{"compound": "clean TiN(100) surface", "system": "C atom (in C2H6Ga; bonded to 3 H and Ga; one of 2 alike) of the adsorbed product of the step GaMe3 → GaMe2* + Me*, adsorbed at an areal density of 0.86/nm²", "method": "r²SCAN+rVV10", "remark": "the program warned about the relaxation's electronic state; the product may have lower forms", "shortest bond length C-H [Å]": 1.09, "longest bond length C-H [Å]": 1.10, "bond length C-Ga [Å]": 2.03, "height above the adsorbate-free surface's top heavy atom [Å]": 2.7}
{"compound": "clean Ta(110)", "system": "C atom (in C6H18N3Ti; bonded to 3 H and N; C-N 1.47 Å; one of 5 alike) of the adsorbed product of the step Ti(NMe2)4 → Ti(NMe2)3* + NMe2*, adsorbed at an areal density of 0.81/nm²", "method": "r²SCAN+rVV10", "remark": "the product may have lower forms", "shortest bond length C-H [Å]": 1.09, "longest bond length C-H [Å]": 1.10, "height above the adsorbate-free surface's top heavy atom [Å]": 3.2}
{"compound": "bare m-HfO2(-111) surface", "system": "C atom (bonded to 3 H and N; C-N 1.44 Å; one of 7 alike) of intact adsorbed Sn(NMe2)4, adsorbed at an areal density of 0.76/nm²", "method": "r²SCAN+rVV10", "shortest bond length C-H [Å]": 1.09, "longest bond length C-H [Å]": 1.11, "height above the adsorbate-free surface's top heavy atom [Å]": 2.1}
{"compound": "hydroxylated monoclinic ZrO2(-111), with 4.5 bridging OH per nm²", "system": "C atom (in C2H6NZr; bonded to 3 H and N; one of 2 alike) of the adsorbed product of the step O-H* + (O)2Zr(NMe2)2* → (O)3Zr(NMe2)* + HNMe2 (earlier: Zr(NMe2)4 binds at O-H and loses NMe2 as HNMe2, then the grafted group loses NMe2 as HNMe2 to another O-H), coverage 0.75 per nm²", "method": "r²SCAN+rVV10", "remark": "the product may have lower forms", "shortest bond length C-H [Å]": 1.09, "longest bond length C-H [Å]": 1.10, "bond length C-N [Å]": 1.44, "height above the adsorbate-free surface's top heavy atom [Å]": 4.0}
{"compound": "β-Si3N4 (0001) surface without adsorbates", "system": "C atom (in CH3; bonded to 3 H, and to Si of the surface) of reacted SiMe3(NHSiMe3) (split into C5H16NSi2 (on N and Si) and CH3 (on Si)), adsorbed at an areal density of 0.67/nm²", "method": "r²SCAN+rVV10", "remark": "the surface is metastable, as it has a lower form; other products may be lower", "shortest bond length C-H [Å]": 1.08, "longest bond length C-H [Å]": 1.09, "bond length C-Si (to the surface) [Å]": 1.85, "height above the adsorbate-free surface's top heavy atom [Å]": 1.4}
{"compound": "Ru(0001)-(2×2) with 0.25 ML of O in hcp sites", "system": "C atom (bonded to 2 H, N and C) of intact adsorbed (3-aminopropyl)triethoxysilane, adsorbed at an areal density of 0.57/nm²", "method": "r²SCAN+rVV10", "shortest bond length C-H [Å]": 1.09, "longest bond length C-H [Å]": 1.10, "bond length C-N [Å]": 1.49, "bond length C-C [Å]": 1.52, "height above the adsorbate-free surface's top heavy atom [Å]": 2.1}
{"compound": "α-cristobalite SiO2(101) slab carrying 4.9 OCH3 per nm² of surface", "system": "surface C atom (bonded to 2 H and O, and to O of the adsorbate; 0.1 Å below the adsorbate-free surface's top heavy atom) beside reacted atomic O (turned into OH (with H from the slab, on C)), adsorbed at an areal density of 0.61/nm²", "method": "r²SCAN+rVV10", "remark": "other products may be lower", "shortest bond length C-H [Å]": 1.09, "longest bond length C-H [Å]": 1.10, "bond length C-O [Å]": 1.43, "bond length C-O (to the adsorbate) [Å]": 1.38}
{"compound": "hydroxylated (0001) surface of α-Al2O3 with a bridging OH density of 15.3 nm⁻²", "system": "C atom (bonded to 3 H and O; one of 4 alike) of intact adsorbed Ti(OMe)4, adsorbed at an areal density of 0.73/nm²", "method": "r²SCAN+rVV10", "shortest bond length C-H [Å]": 1.09, "longest bond length C-H [Å]": 1.10, "bond length C-O [Å]": 1.41, "height above the adsorbate-free surface's top heavy atom [Å]": 3.0}
{"compound": "β-Ga2O3 (010) surface without adsorbates", "system": "C atom (in C2H5; bonded to 2 H and C, and to Ga of the surface) of reacted AlEt3 (split into C4H10Al (on Ga and O) and C2H5 (on Ga)), adsorbed at an areal density of 0.73/nm²", "method": "r²SCAN+rVV10", "remark": "the surface is metastable, as it has a lower form; other products may be lower", "shortest bond length C-H [Å]": 1.09, "longest bond length C-H [Å]": 1.10, "bond length C-C [Å]": 1.53, "bond length C-Ga (to the surface) [Å]": 1.96, "height above the adsorbate-free surface's top heavy atom [Å]": 1.8}